Computed values

SnGe2O6 (space group C2), -1% biaxial strain in the (010) plane / PBEsol / energy difference ΔE with respect to the unstrained lattice 0.862 meV atom⁻¹ / mean biaxial stress (tension positive) -0.749 GPa
PbC (space group R-3m) / LDA / formation energy 1.03 eV per atom